First-principles data

RPBE ΔSCF on r²SCAN+rVV10 geometries run on bare Al(111), surface Al atom (bonded to 2 Al, and to 2 O and Cl of the adsorbate; 1.2 Å above the adsorbate-free surface's top heavy atom) beside reacted MoO2Cl2 (split into ClMo (on Al), 2 × O (on Al) and Cl (on Al)), coverage 0.91 per nm² (remark: its lab check passed, but had no case like this; other products may be lower) finished: Al 2p3/2 BE (vs. EF, one-point calibration to experiment) = 73.80 eV, ΔEB(Al 2p3/2) relative to the substrate line = 1.16 eV
PBEsol ΔSCF on r²SCAN+rVV10 geometries run on RuAl(110) (clean surface), surface Al atom (bonded to 6 Ru and 3 Al, and to F of the adsorbate; level with the adsorbate-free surface's top heavy atom) beside reacted HF (split into F (on Al and Ru) and H (on Ru)), adsorption density 1.00 nm⁻² (remark: its lab check passed, but had no case like this; its calibration, in a metal, may not carry over; other products may be lower) finished: Al 2p3/2 BE (vs. EF, one-point calibration to experiment) = 72.60 eV
HSE06 ΔSCF on r²SCAN+rVV10 geometries run on AlN(10-10) (clean surface), surface Al atom (bonded to 3 N, and to C of the adsorbate; 0.2 Å above the adsorbate-free surface's top heavy atom) beside reacted SiMe3(NMe2) (split into C4H12NSi (on Al and N) and CH3 (on Al)), adsorption density 1.08 nm⁻² (remark: its lab check passed, but had no case like this; its calibration, in a metal, may not carry over; other products may be lower) finished: binding energy Eb of the aluminum 2p3/2 level with respect to the vacuum level of the surface without adsorbates (calibrated to one measured line) = 77.87 eV
PBEsol ΔSCF on r²SCAN+rVV10 geometries run on NiAl(110) (clean surface), surface Al atom (bonded to 6 Ni and 2 Al, and to 2 F of the adsorbate; 0.3 Å above the adsorbate-free surface's top heavy atom) beside reacted F2 (split into 2 × F (on Al)), adsorption density 1.08 nm⁻² (remark: its lab check passed, but had no case like this; its calibration, in a metal, may not carry over; other products may be lower) finished: Al 2p3/2 BE (vs. EF, one-point calibration to experiment) = 73.56 eV
HSE06 ΔSCF on r²SCAN+rVV10 geometries run on bare alpha-Al2O3 (0001), surface Al atom (bonded to 5 O; 0.7 Å below the adsorbate-free surface's top heavy atom) beside reacted GaMe3 (split into CH3Ga (on O) and 2 × CH3 (on Al)), adsorption density 0.73 nm⁻² (remark: its lab check passed, but had no case like this; its calibration, in a metal, may not carry over; other products may be lower) finished: binding energy Eb of the aluminum 2p3/2 level with respect to the vacuum level of the surface without adsorbates (calibrated to one measured line) = 78.54 eV
HSE06 ΔSCF on r²SCAN+rVV10 geometries run on hydroxylated α-cristobalite SiO2(101) (single silanols, 4.9 OH/nm²), Al atom (in C4H10AlO; bonded to O and C, and to 2 O of the surface) of the adsorbed product of the step O-H* + AlMe2(OiPr) → O-AlMe(OiPr)* + CH4, adsorption density 0.61 nm⁻² (remark: its lab check passed, but had no case like this; its calibration, in a metal, may not carry over; the product may have lower forms) finished: binding energy Eb of the aluminum 2p3/2 level with respect to the vacuum level of the surface without adsorbates (calibrated to one measured line) = 79.42 eV